Simulation summary

With DFT-PBE, we obtain for an atomically thin sheet of Hf2SnS3Se3 (in-plane strain: +1.5%, biaxial) a computed direct band gap of 0.830 eV.
With HSE06@PBE, we obtain for CdZn2O3 [Cm] (+3.6% equibiaxial strain in (001)) a computed direct band gap of 1.439 eV.
Calculations on Pb3SnI8 [P3m1] with HSE06@PBE yield a computed direct band gap of 2.596 eV.
Calculations on ZrS2 [P42/nmc] with DFT-PBEsol yield a computed direct band gap of 0.795 eV.